Computed values

With harmonic transition-state theory on RPBE//rev-vdW-DF2, we obtain for the reaction cyclo[C(CH2CH3)(O)CHCHCHCH]* → (EtCp)* + O* on Rh(111) a log10 k_f(200 °C) in s⁻¹ of 7.2, a log10 k_f(300 °C) in s⁻¹ of 8.2, a log10 k_f(400 °C) in s⁻¹ of 8.9 and a log10(k_rev/s⁻¹) at 300 °C, per site at unit coverages of 1.0.